Simulation summary

DFT-LDA run on rhombohedral InSbO3 in R3m, #160 finished: θD from elastic constants = 287.4 K
r2SCAN meta-GGA run on tetragonal Y4RuAg3 in P4/mmm, #123 finished: density = 7.137 g/cc, mean nearest-neighbor separation = 3.060 Å, unit-cell parameter a = 3.522 Å, cell parameter along the c axis = 14.64 Å, ⟨d⟩ from the Ag site to its 8 NNs = 3.131 Å
GGA-PBEsol run on hexagonal ScAgAl in P-6m2, #187 finished: atomic volume = 18.3 Å^3/atom
r2SCAN+SOC run on Y2LaGaN in P4/mmm finished: atomic volume = 23.0 Å^3/atom
r2SCAN+D4 run on trigonal AuSbAs in P3m1, #156 finished: atomic volume = 21.7 Å^3/atom
MS-B86bl run on trigonal ZrSc2Al9 in P-3m1, #164 finished: density of electronic states g(E) within roughly 0.4 eV on either side of the Fermi level = 0.338 states/eV per atom
MS1 run on tetragonal Ti2MoAl in P4/mmm, #123 finished: formation enthalpy = -0.35 eV/atom
r2SCAN meta-GGA run on Li2InAlS2Se2 in C2 finished: calculated minimum direct band gap = 3.060 eV